Calculated properties

* amorphous InGaZnO4 of low density (5.24 g/cm³), Zn atom (bonded to 4 O; 3.81 Å from the defect) at an O vacancy (charge +2; the missing O was bonded to 1 In, 1 Ga and 1 Zn; nearest metals Zn at 2.2 Å, Ga at 3.0 Å, Zn at 3.4 Å, In at 3.4 Å and Zn at 3.4 Å): HSE06 on r2SCAN geometries (remark: such values missed their lab check; a learned potential made the glass; the structure isn't a minimum in HSE06; includes a lasting rearrangement of the glass; the sign means little, as η is near 1) C_Q(⁶⁷Zn) -18.8 MHz